Calculations on gamma-FeO(OH) (space group Cmc21) with r2SCAN+U+rVV10 and HSE06 yield a wavenumber ν̃ of the most intense IR line of 3131 cm⁻¹, an intensity of the strongest IR band of 2561 km/mol, a total intensity of the IR-active modes of 6370 km/mol and a highest infrared-active longitudinal optical mode frequency of 3286 cm⁻¹.